Simulation summary

Crystal & Case & Theory & Remark & Result \\
\hline
isolated Pd⁰–Xe⁰ atom pair & lowest electronic state found, head-on collision, by centre-of-mass energy & scalar-relativistic LDA & not checked against measurements & turning-point distance for a collision energy of 1 eV 2.009 angstrom; turning-point distance for a collision energy of 3 eV 1.897 angstrom; turning-point distance for a collision energy of 10 eV 1.706 angstrom; turning-point distance for a collision energy of 30 eV 1.485 angstrom; turning-point distance for a collision energy of 100 eV 1.221 angstrom; turning-point distance for a collision energy of 300 eV 0.982 angstrom \\
isolated C⁰–Ta⁰ atom pair & lowest electronic state found, head-on collision, by centre-of-mass energy & scalar-relativistic Hartree-Fock & not checked against measurements & turning-point distance for a collision energy of 300 eV 0.639 angstrom; turning-point distance for a collision energy of 1000 eV 0.4375 angstrom; turning-point distance for a collision energy of 3000 eV 0.2902 angstrom \\
isolated Tc⁰–Rh⁰ atom pair & lowest electronic state found, head-on collision, by centre-of-mass energy & scalar-relativistic MP2 & not checked against measurements; less sure, as one determinant describes the pair poorly & turning-point distance for a collision energy of 300 eV 0.908 angstrom \\
an isolated pair of neutral P and Ca atoms & lowest electronic state found, head-on collision, by centre-of-mass energy & scalar-relativistic LDA & not checked against measurements & turning-point distance for a collision energy of 1000 eV 0.4397 angstrom; turning-point distance for a collision energy of 3000 eV 0.2818 angstrom \\
isolated Li⁰–Rh⁰ atom pair & lowest electronic state found, head-on collision, by centre-of-mass energy & scalar-relativistic LDA & not checked against measurements & turning-point distance for a collision energy of 1000 eV 0.3206 angstrom; turning-point distance for a collision energy of 3000 eV 0.188 angstrom \\
an isolated pair of neutral K and Ru atoms & lowest electronic state found, head-on collision, by centre-of-mass energy & scalar-relativistic CCSD(T) & not checked against measurements; less sure, as one determinant describes the pair poorly & turning-point distance for a collision energy of 3 eV 1.784 angstrom \\
isolated Si⁰–Nb⁰ atom pair & lowest electronic state found, head-on collision, by centre-of-mass energy & scalar-relativistic r2SCAN & not checked against measurements & turning-point distance for a collision energy of 1000 eV 0.519 angstrom; turning-point distance for a collision energy of 3000 eV 0.3458 angstrom \\
isolated Li⁰–Cr⁰ atom pair & lowest electronic state found, head-on collision, by centre-of-mass energy & scalar-relativistic CCSD(T) & not checked against measurements; less sure, as one determinant describes the pair poorly & turning-point distance for a collision energy of 1 eV 1.683 angstrom; turning-point distance for a collision energy of 3 eV 1.461 angstrom \\
an isolated pair of neutral Ni and Rh atoms & lowest electronic state found, head-on collision, by centre-of-mass energy & scalar-relativistic MP2 & not checked against measurements; less sure, as one determinant describes the pair poorly; far from CCSD(T), as second order isn't enough & turning-point distance for a collision energy of 1 eV 1.619 angstrom \\
isolated B⁰–Mg⁰ atom pair & lowest electronic state found, head-on collision, by centre-of-mass energy & scalar-relativistic LDA & not checked against measurements & turning-point distance for a collision energy of 1 eV 1.670 angstrom; turning-point distance for a collision energy of 3 eV 1.504 angstrom; turning-point distance for a collision energy of 10 eV 1.233 angstrom; turning-point distance for a collision energy of 30 eV 0.906 angstrom; turning-point distance for a collision energy of 100 eV 0.622 angstrom; turning-point distance for a collision energy of 300 eV 0.4279 angstrom \\
an isolated pair of neutral K and Rb atoms & lowest electronic state found, head-on collision, by centre-of-mass energy & scalar-relativistic MP2 & not checked against measurements & turning-point distance for a collision energy of 1000 eV 0.546 angstrom \\
isolated Ne⁰–Ru⁰ atom pair & lowest electronic state found, head-on collision, by centre-of-mass energy & scalar-relativistic Hartree-Fock & not checked against measurements & turning-point distance for a collision energy of 1 eV 2.131 angstrom; turning-point distance for a collision energy of 3 eV 1.804 angstrom; turning-point distance for a collision energy of 10 eV 1.492 angstrom; turning-point distance for a collision energy of 30 eV 1.212 angstrom; turning-point distance for a collision energy of 100 eV 0.921 angstrom; turning-point distance for a collision energy of 300 eV 0.683 angstrom \\
isolated Co⁰–Ir⁰ atom pair & lowest electronic state found, head-on collision, by centre-of-mass energy & scalar-relativistic MP2 & not checked against measurements; lacks spin-orbit coupling, which matters here; far from CCSD(T), as second order isn't enough & turning-point distance for a collision energy of 30 eV 1.279 angstrom \\
isolated Si⁰–Mn⁰ atom pair & lowest electronic state found, head-on collision, by centre-of-mass energy & scalar-relativistic r2SCAN & not checked against measurements & turning-point distance for a collision energy of 1 eV 1.673 angstrom; turning-point distance for a collision energy of 3 eV 1.575 angstrom; turning-point distance for a collision energy of 10 eV 1.382 angstrom; turning-point distance for a collision energy of 30 eV 1.147 angstrom; turning-point distance for a collision energy of 100 eV 0.897 angstrom; turning-point distance for a collision energy of 300 eV 0.674 angstrom \\
an isolated pair of neutral Ar and V atoms & lowest electronic state found, head-on collision, by centre-of-mass energy & scalar-relativistic PBE0 & not checked against measurements & turning-point distance for a collision energy of 1000 eV 0.4758 angstrom; turning-point distance for a collision energy of 3000 eV 0.314 angstrom \\
isolated Xe⁰–Re⁰ atom pair & lowest electronic state found, head-on collision, by centre-of-mass energy & scalar-relativistic PBE0 & not checked against measurements; lacks spin-orbit coupling, which matters here & turning-point distance for a collision energy of 1 eV 2.605 angstrom; turning-point distance for a collision energy of 3 eV 2.233 angstrom; turning-point distance for a collision energy of 10 eV 1.885 angstrom; turning-point distance for a collision energy of 30 eV 1.593 angstrom; turning-point distance for a collision energy of 100 eV 1.288 angstrom \\
isolated Xe⁰–Bi⁰ atom pair & lowest electronic state found, head-on collision, by centre-of-mass energy & scalar-relativistic ωB97M-V & not checked against measurements & turning-point distance for a collision energy of 300 eV 1.071 angstrom; turning-point distance for a collision energy of 1000 eV 0.798 angstrom; turning-point distance for a collision energy of 3000 eV 0.583 angstrom \\
isolated Li⁰–S⁰ atom pair & lowest electronic state found, head-on collision, by centre-of-mass energy & scalar-relativistic CCSD(T) & not checked against measurements & turning-point distance for a collision energy of 3000 eV 0.1157 angstrom \\
isolated Cs⁰–Ir⁰ atom pair & lowest electronic state found, head-on collision, by centre-of-mass energy & scalar-relativistic CCSD(T) & not checked against measurements; lacks spin-orbit coupling, which matters here & turning-point distance for a collision energy of 1 eV 1.993 angstrom; turning-point distance for a collision energy of 3 eV 1.895 angstrom; turning-point distance for a collision energy of 10 eV 1.727 angstrom; turning-point distance for a collision energy of 30 eV 1.524 angstrom; turning-point distance for a collision energy of 100 eV 1.268 angstrom \\
isolated C⁰–Ne⁰ atom pair & lowest electronic state found, head-on collision, by centre-of-mass energy & scalar-relativistic PBE0 & not checked against measurements & turning-point distance for a collision energy of 1 eV 1.620 angstrom; turning-point distance for a collision energy of 3 eV 1.325 angstrom; turning-point distance for a collision energy of 10 eV 1.025 angstrom; turning-point distance for a collision energy of 30 eV 0.804 angstrom; turning-point distance for a collision energy of 100 eV 0.593 angstrom; turning-point distance for a collision energy of 300 eV 0.4194 angstrom \\
isolated Si⁰–Cd⁰ atom pair & lowest electronic state found, head-on collision, by centre-of-mass energy & scalar-relativistic Hartree-Fock & not checked against measurements & turning-point distance for a collision energy of 1000 eV 0.540 angstrom; turning-point distance for a collision energy of 3000 eV 0.3669 angstrom \\
isolated Br⁰–Pd⁰ atom pair & lowest electronic state found, head-on collision, by centre-of-mass energy & scalar-relativistic LDA & not checked against measurements & turning-point distance for a collision energy of 1000 eV 0.648 angstrom; turning-point distance for a collision energy of 3000 eV 0.464 angstrom \\
isolated Ge⁰–Bi⁰ atom pair & lowest electronic state found, head-on collision, by centre-of-mass energy & scalar-relativistic r2SCAN & not checked against measurements; lacks spin-orbit coupling, which matters here & turning-point distance for a collision energy of 1 eV 1.929 angstrom; turning-point distance for a collision energy of 3 eV 1.844 angstrom; turning-point distance for a collision energy of 10 eV 1.669 angstrom; turning-point distance for a collision energy of 30 eV 1.447 angstrom; turning-point distance for a collision energy of 100 eV 1.176 angstrom \\
isolated Sr⁰–Au⁰ atom pair & lowest electronic state found, head-on collision, by centre-of-mass energy & scalar-relativistic ωB97M-V & not checked against measurements & turning-point distance for a collision energy of 1000 eV 0.718 angstrom; turning-point distance for a collision energy of 3000 eV 0.524 angstrom \\